Computed values

We ran rev-vdW-DF2 on AlH(CH3) adsorbed on the CH3-precovered (5.3 nm⁻²), Al/Ni-terminated NiAl(110) surface (0.94 nm² surface supercell) and found that its net Bader charge on the adsorbate is 0.58 e, its work function change on adsorption is -0.06 eV and its highest harmonic wavenumber of the adsorbate is 3017 cm-1.

When an O vacancy near the interface of amorphous SiO2 on β-Ga2O3(-201) (1.5 Å into the amorphous SiO2 from interface 1, total charge +1, reaction: among the atoms of Si-H-Si, a step that breaks Ga-O, O-Si and Si-H and forms Ga-O, Ga-O and O-H) is calculated with DFT-HSE06 (remark: one path at one site in one model; a more direct path may be much lower; may include a change elsewhere in the stack; not checked against measurements), the forward barrier is 3.05 eV and the reverse barrier is 1.62 eV.

When antipolar Pbca-Hf0.5Zr0.5O2 with 3.12% O-site vacancies that are not charge-compensated (on a (001) polar-phase template at -2% epitaxial strain, in its own energetically favored orientation, one Hf16Zr16O62 quasirandom configuration) is calculated with DFT-PBEsol (remark: not checked against measurements), the shortest edge of the pseudocubic cell is 4.935 Å, the middle edge of the pseudocubic cell is 5.134 Å and the longest edge of the pseudocubic cell is 5.232 Å.

We ran HSE06 ΔSCF on r2SCAN geometries on an O atom (neighbours Ga at 1.84 Å (which has 4 O), Zn at 1.95 Å (4 O), In at 2.04 Å (5 O); 2.58 Å from the defect) at interstitial H (charge -1; as H on metal; nearest metals Zn at 1.7 Å, Ga at 1.7 Å, Zn at 2.6 Å, Ga at 3.2 Å and In at 3.3 Å) in amorphous mixed oxide of indium, gallium and zinc in the atomic proportions 1:1:2 (remark: not checked against measurements; a learned potential made the glass; usually not the lowest form at this charge; includes a lasting rearrangement of the glass; without the cell's charged background, about 0.2 eV higher per unit of positive charge) and found that its core-level O 1s binding-energy shift (relative to its element's mean in the defect-free film) is -0.86 eV.

When Co on Ti's site in anatase TiO2 in I41/amd (charge +1, spin 1, about Cs symmetry, nucleus: Co with 6 O at 1.77 to 1.94 Å, part of the defect and with the most spin) is calculated with r2SCAN on HSE06 geometries (remark: a lower, rearranged state exists), the net spin on the atom (in its Voronoi cell) is 0.996 electrons.

We ran RPBE//rev-vdW-DF2 on the reaction Ta((CH3)3CN)(N(CH3)2)3(NH2)* → Ta((CH3)3CN)(N(CH3)2)2(NH2)* + N(CH3)2* on N-terminated ε-TaN(10-11) (remark: this method puts whole depositions too far uphill) and found that its reaction energy (each species adsorbed separately) is -2.10 eV.

We ran rev-vdW-DF2 on the transition state for H diffusion into Rh(100) (Γ_H = 10.4 nm⁻² (6 atoms per cell), only the most weakly bound adatom displaced, between the most stable site 0–2.15 Å deep and the most stable site 2.15–4.3 Å deep) (remark: the saddle leads to a state with another adatom moved) and found that its vibrational frequency of H in the fixed host (lower of two modes across the path) is 1531 cm⁻¹ and its vibrational frequency of H in the fixed host (higher of two modes across the path) is 1591 cm⁻¹.

When Si/Ti-codoped ZrO2 in the antipolar Pbca phase, 6.25 cation% Si and 6.25 cation% Ti (zero external stress, random alloy modelled by one Zr28Si2Ti2O64 SQS) is calculated with r2SCAN+rVV10, the effective coordination number of Si is 4.8, the mean bond length of Si is 1.761 Å, the effective coordination number of Zr is 6.7, the mean bond length of Zr is 2.142 Å, the effective coordination number of Ti is 5.9 and the mean bond length of Ti is 2.015 Å.